DFT results

At the DD-PBE0 on HSE06 geometries level, the Hf-vacancy pair (Hf(Al)–V(Al)) in alpha-Al2O3 (R-3c) (charge 0, spin 1, about C1 symmetry, nucleus: O with 3 Al at 1.87 to 1.93 Å, 3.26 Å from the atom with the most spin) shows a ¹⁷O isotropic hyperfine coupling constant of -28.2 MHz, a ¹⁷O anisotropic hfi parameter (A∥ − a)/2 of -63.7 MHz, a quadrupolar coupling constant χ of oxygen-17 of -13.8 MHz and a N↑ − N↓ in the atom's Voronoi cell of 0.823 electrons.

According to HSE06, the C-Y pair (C(O)–Y(Zr)) in ordered Hf0.5Zr0.5O2 (Pc) (polar orthorhombic phase, Hf and Zr in alternate (001) planes, charge +2, spin 1/2, on the O site with 2 Hf and 2 Zr at a mean 2.19 Å, about C1 symmetry, nucleus: O with 1 C at 1.38 Å, 2 Zr at 2.16 to 2.50 Å and 1 Hf at 2.30 Å, 1.38 Å from the atom with the most spin) has a ¹⁷O isotropic hyperfine coupling constant of -10.0 MHz, a ¹⁷O anisotropic hfi parameter (A∥ − a)/2 of -16.1 MHz, a quadrupolar coupling constant χ of oxygen-17 of -6.63 MHz, a ηQ of 0.53, a N↑ − N↓ in the atom's Voronoi cell of 0.094 electrons and a site-projected net spin of s character (PAW sphere) of 0.001 electrons.